Computed values

| Crystal | Symmetry | Method | Remark | Enthalpy of mixing ΔH_mix from the C2 end members MgIn2Se2Te2 and MgIn2S2Te2 [meV per atom] |
|---|---|---|---|---|
| MgIn2SeSTe2 | P1 | HSE06 | doubtful: it includes the strain energy of another functional's geometry | 0.149 |